Simulation summary

[PET-OMat-S (machine-learned potential)] ordered In0.8Ga0.2P in R3m: lowest optical phonon at the zone centre (negative if imaginary) = 39.88 cm⁻¹
[Stillinger-Weber (force field)] Cd5HgSe3Te3 in Cm: lowest optical phonon at the zone centre (negative if imaginary) = 57.26 cm⁻¹
[PW91] In2GaSb3 in Imm2: lowest optical phonon at the zone centre (negative if imaginary) = 42.41 cm⁻¹
[GGA-PBE] ordered AlP0.2As0.6Sb0.2 in Imm2: lowest optical phonon at the zone centre (negative if imaginary) = 60.22 cm⁻¹
[GGA-PBE] PdPtSi2 in Pmn21: lowest optical phonon at the zone centre (negative if imaginary) = 53.94 cm⁻¹
[MACE-MPA-0 (machine-learned potential)] magnesium metasilicate (MgSiO3) in C2/m: lowest optical phonon at the zone centre (negative if imaginary) = 142.7 cm⁻¹
[PET-OMat-S+D3(BJ) (machine-learned potential)] ordered InSe0.5S0.5 in Pmn21 (remark: doubtful: it relaxed to a cell whose proportions differ from the given one's by over 8%): lowest optical phonon at the zone centre (negative if imaginary) = 30.21 cm⁻¹
[MACE-MPA-0 (machine-learned potential)] NiRhCuAl in Pmm2: lowest optical phonon at the zone centre (negative if imaginary) = 116.5 cm⁻¹